Mo(CO)6 on hydroxylated β-Ga2O3(010) carrying 5.8 on-top and 5.8 bridging OH groups per square nanometre, intact molecule, surface coverage 0.73 nm^-2 by rev-vdW-DF2//r²SCAN+rVV10 (remark: not checked against measurements) => electronic adsorption energy ΔE_ads, exothermic negative -0.52 eV
Al3Ti [I4/mmm], interstitial N next to a vacancy of Al, vacancy on the 4d Al site, D022 structure by RPBE (remark: not checked against measurements) => relative formation energy of N (most stable site = 0) under extreme Al-rich conditions, at which a native defect forms at no energy cost 1.77 eV, relative formation energy of N (most stable site = 0) under extreme Ti-rich conditions, at which a native defect forms at no energy cost 1.17 eV, formation energy relative to the most stable N site, at the midpoint of the chemical potential range 1.47 eV
Zn2SnO4 (P4122) with Ce at 3.1×10²¹ cm⁻³ on 12.5% of Zn sites, periodic supercell, dopant charge state q = 0, site next to 4 O, undoped r2SCAN cell parameters, SOC not included by LAK on r²SCAN geometries (remark: not checked against measurements) => height of the Fermi level above the conduction band bottom for rigid-band doping of the pure crystal to the same free-electron density 1.902 eV, Fermi-level DOS of the undoped crystal in the rigid-band approximation (RBA) at the same electron density n 3.5e+21 per eV per cm³
gaseous Ag(O2CH), name: (formato)silver by binary-encounter-Bethe (BEB) theory on Hartree-Fock orbitals with an ωB97M-V threshold (remark: not checked against measurements) => total electron impact ionisation cross-section at 10 eV 0.0201 Å², total electron impact ionisation cross-section at 12 eV 0.277 Å², total electron impact ionisation cross-section at 15 eV 0.969 Å²
cubic yttrium sesquioxide [Ia-3, cubic], pair made of an O vacancy and Y-site Al, energetically preferred configuration in each charge state by DD-r²SCAN (remark: the supercell may bias an open shell's anisotropy; not checked against measurements) => lowest principal value of the elastic dipole tensor for q = +1, E_F = E_VBM (positive = expansive) -16.7 eV, intermediate principal double-force moment of the defect (elastic dipole, positive = expansive), charge +1, Fermi level at the top of the valence band -14.6 eV, largest principal value of the elastic dipole tensor in charge state +1 with the Fermi level at the VBM (positive for lattice expansion) -11.1 eV
Al,W-codoped polar orthorhombic Hf0.5Zr0.5O2 (Pca2₁) with 6.25% Al and 3.12% W on the cation sites, zero pressure, single Zr15Hf14Al2WO64 SQS realization, lowest switching path found with all atoms free to move independently, 32 f.u. by HSE06 on r²SCAN+rVV10 geometries (remark: the saddle is unconfirmed) => calculated band gap E_g (at the transition state) 4.2 eV
metal-insulator-metal stack (monoclinic HfO2(010), W(110) electrodes, O excess of 5.6 atoms/nm²), O atom (bonded to 3 Hf at 2.04 to 2.09 Å; 3.0 Å from the defect's centre; 4.4 Å into the monoclinic HfO2(010) from the electrode's outer plane) at Si on Hf's site (2.0 Å into the monoclinic HfO2(010) from the electrode's outer plane) in a stack by PBEsol ΔSCF on r²SCAN geometries (remark: atoms' shifts narrowly missed their lab check; one small model of the interface; includes a wider rearrangement of the stack; the shift's zero is unsure by a few tenths of an eV) => ΔE_B(O 1s) with respect to the mean E_B 3 to 5.5 Å from the metal in monoclinic HfO2(010) without the defect -0.25 eV, initial-state binding-energy shift ΔE_init of O 1s w.r.t. the site average in pristine m-HfO2(010) at a distance of 3 to 5.5 Å from the metal -0.34 eV, total minus initial-state O 1s binding-energy shift, both referenced to the average 3–5.5 Å from the metal in monoclinic HfO2(010) without the defect 0.09 eV
reaction Al(N(CH3)2)I2* → AlI2* + N(CH3)2* on Al/Cu-terminated θ-CuAl2(101) by harmonic transition-state theory on r²SCAN+rVV10//rev-vdW-DF2 (remark: the same calculation in rev-vdW-DF2 missed its lab check on barriers) => 200 °C forward rate constant, log10(k/s⁻¹) 6.8, 300 °C forward rate constant, log10(k/s⁻¹) 8.0, 400 °C forward rate constant, log10(k/s⁻¹) 8.8, log10 of the backward rate constant in site⁻¹ s⁻¹ at 300 °C and unit coverages 10.7, log10 γ at 300 °C, γ = reaction probability per gas-surface collision 0.0
bare monoclinic HfO2(-111), N atom (bonded to 2 N, and to Hf of the surface) of intact adsorbed benzotriazole, coverage 0.76 per nm² by r²SCAN on r²SCAN+rVV10 geometries (remark: at best metastable, as a reacted form is lower; less sure, as electrons probably drifted into a level that the hole pulls down) => QTAIM charge of N in the presence of the core hole, including the hole's charge -0.42 e, increase in the adsorbate's Bader electron population with the core hole (an overestimate of the charge transfer) 0.20
amorphous InGaZnO4 with 6.9 OH per nm², band of the O-H stretch of weakly hydrogen-bonded OH bonded to Ga and W (one mode per cell) at the reacting site before the step O-WF5* + H2O → O-WF4(OH)* + HF (earlier: WF6 binds at O-H and loses F as HF), 1.2 nm² cell by r²SCAN+rVV10 (remark: one small patch, and a learned potential made the glass) => average bond length for the stretching mode 0.971 angstrom, bond-projected interatomic force constant in Cartesian coordinates 45.3 eV/Å², length of the H···O hydrogen bond 2.26 angstrom
amorphous In-Zn oxide (In:Zn = 1:2), O atom (bonded to 2 In and 2 Zn; 2.78 Å from the defect) at an O vacancy with two H 4.3 Å away (charge 0; as two H on metals; the missing O was bonded to 4 In; the metals nearest to the vacant site are In at 2.2 Å, In at 2.7 Å, In at 2.7 Å, In at 2.9 Å and Zn at 3.0 Å) by HSE06 on r²SCAN geometries (remark: such values missed their lab check; a learned potential made the glass; includes a lasting rearrangement of the glass) => ¹⁷O quadrupole coupling C_Q (eQV_zz/h) 1.83 MHz
amorphous In-Ga-Zn oxide (In:Ga:Zn = 10:1:1), O atom (bonded to 3 In; to 4 In without the defect; 2.64 Å from the defect) at an O vacancy (charge +2; the missing O was bonded to 4 In; nearest metals In at 2.3 Å, In at 2.5 Å, In at 2.5 Å, In at 3.1 Å and In at 3.6 Å) by r2SCAN (remark: such values missed their lab check; a learned potential made the glass; the sign means little, as η is near 1) => ¹⁷O quadrupole coupling C_Q (eQV_zz/h) -3.84 MHz, electric field gradient asymmetry parameter 0.93